DFT results

At the r2SCAN level, Ca3NiMnO6 (space group R-3c) (biaxially strained by -2.4% in the (11-20) plane) (remark: not the ground state) shows an E_onset (α = 10 μm⁻¹) of 3.261 eV, a reflectance at 589 nm of 17.53 %, a real refractive index (589 nm) of 2.440, an extinction coefficient κ (λ = 589 nm) of 0.005, a real refractive index (193 nm) of 2.006 and an extinction coefficient κ (λ = 193 nm) of 0.809.